First-principles data

LDA on r2SCAN+rVV10 geometries gives a polar o-phase (Pca21) HfO2 (011) film with 12 layers of metal ions and vacuum on both sides (polar axis c, with 1 × (F⁻ added on the positive face and O replaced by F on the negative face) per 37 Å² cell) (remark: not checked against measurements; the bare film is only metastable) a formation energy per surface charge pair from the bare film and HF, with H2O as byproduct (negative values are favorable) of -4.652 eV. r2SCAN on r2SCAN+rVV10 geometries gives a polar o-phase (Pca21) Hf0.5Zr0.5O2 (011) film with 8 layers of metal ions and vacuum on both sides (polar axis c, Hf and Zr in alternate planes, with 3 NH3 taken up on each face per 37 Å² cell) (remark: not checked against measurements; includes the effect of the field from its faces' net charge; the bare film is only metastable; it may have no barrier to the lower form; only metastable) an average adsorption energy E_ads per NH3 molecule, referenced to the clean slab (negative if favourable) of -0.975 eV.